Computed values

| Crystal | Case | Method | Remark | Harmonic vibrational wavenumber ν̃ [1/cm] |
|---|---|---|---|---|
| amorphous SiO$_{2}$ with a surface OH density of 4.1 nm⁻² | band of the bend of OH bonded to Si (mixed with the motion of the slab's own bonds; the 3rd highest in wavenumber of 3 such; one mode per cell) at the reacting site after the step O-H* + O-MoCl4* → (O)2MoCl3* + HCl (earlier: MoCl5 binds at O-H and loses Cl as HCl), computational cell 1.5 nm² in area | PBEsol | such values missed their lab check in r2SCAN+rVV10; one small patch, and a learned potential made the glass; another conformer than in r2SCAN+rVV10; the product may have lower forms | 870 |